When ScWV4 [F-43m] is calculated with r²SCAN (remark: without LO-TO splitting), the highest-frequency Γ mode without LO–TO splitting is 313 cm⁻¹.
When trigonal Mg4Zn4S7Se [P3m1, trigonal] is calculated with PET-OMat-S+D3(BJ) (machine-learned potential), the V/N is 21.2 Å^3/atom.
We ran r²SCAN on orthorhombic lithium hafnate [Cmmm, orthorhombic] and found that its wavenumber of the lowest-lying optical phonon at the Brillouin zone centre (negative if imaginary) is 216.7 cm⁻¹.
When Ir5Ru3 [P4/mmm] is calculated with PBEsol (remark: doubtful), the average DOS within approximately ±0.2 eV of the Fermi level is 0.883 states/eV per atom.